{"compound": "SrPbHf₂O₆", "space_group": "P4/mmm, #123", "method": "DFT (PBE)", "remark": "doubtful", "directional harmonic mean hole mass ⟨1/mh*⟩⁻¹ [m0]": 1.511}